crystal & symmetry & method & mean hole effective mass m$_{h}$* [m_0] \\
\hline
beryllium thorium nitride BeThN$_{2}$ & I$\bar{4}$2d, no. 122 & r²SCAN+rVV10, averaged at 300 K & 1.03 \\
TlOBr & R$\bar{3}$m, no. 166 & r²SCAN+rVV10, averaged at 300 K & 3.523 \\
lithium manganese bromide Li$_{2}$MnBr$_{4}$ & Cmmm, no. 65 & r²SCAN+U, averaged at 300 K & 1.70 \\
GaTeCl & Pnnm & r²SCAN, averaged at 300 K & 0.50 \\
bismuth iridium telluride BiIrTe & Pca2$_{1}$, no. 29 & r²SCAN, averaged at 300 K & 0.32 \\
ZnGaSiAs$_{3}$ & Cm, no. 8 & r²SCAN+rVV10, averaged at 300 K & 0.27 \\
KMn$_{2}$AsSe & I4mm, no. 107 & r²SCAN+rVV10, averaged at 300 K & 0.47 \\
β-platinum(II) iodide & - & r²SCAN+D4, averaged at 300 K & 2.37 \\